DFT results

At the HSE06 level, TiNbCo4 (space group F-43m) (1 + 1 superlattice) (remark: doubtful) shows a calculated energy band gap of 0.00 eV.
At the rev-vdW-DF2 level, a sheet of Hf1 S1 Se1 (two layers, turned 180°, Se over Hf) (remark: doubtful) shows a conduction band minimum below the vacuum level of 5.18 eV.
At the PET-MAD-S 1.6 (machine-learned potential) level, A15 Ta3Pt shows a Voigt-Reuss-Hill Poisson ratio ν_VRH of 0.407, a polycrystalline longitudinal sound velocity of 3.585 km/s, a vt (polycrystal) of 1.422 km/s and a θD^el of 186.2 K.
According to r2SCAN, Ge2 Po1 S1 Sn2 Te2 (space group Fmm2) (1 + 1 superlattice) has a ⟨dNN⟩ for Sn of 2.959 Å.